Calculated properties

[rev-vdW-DF2//r²SCAN+rVV10] amorphous HfO2 with 6.7 F per nm², reaction HfH4* → Hf vacancy + HfH4(g) at a top Hf atom (originally bonded to 5 F and 1 O), 1.19 nm² cell (remark: not checked against measurements; one patch of a glass that a learned potential made; the surface is metastable, as it has a lower form): ΔE_des of the etch product = 4.77 eV
[ωB97M-V//r²SCAN+rVV10] LaF3 (0001), reaction LaH2* + F* → La vacancy + LaH2F(g) at a top La atom (originally bonded to 9 F), 1.33 nm² slab cell (remark: not checked against measurements): ΔE_des of the etch product = 6.72 eV
[RPBE//r²SCAN+rVV10] LiF (100), reaction Li(PMe3)* + F* → Li vacancy + LiF(PMe3)(g) at a top Li atom (originally bonded to 5 F), 1.18 nm² slab cell (remark: not checked against measurements): ΔE_des of the etch product = 2.43 eV
[HSE06-D3(BJ)//r²SCAN+rVV10] clean CaO(100) surface, reaction Ca(acac)2* + 2 H* (on O) → Ca vacancy holding 2 H + Ca(acac)2(g) at a top Ca atom (originally bonded to 5 O), 1.37 nm² slab cell (remark: not checked against measurements): ΔE_des of the etch product = 4.29 eV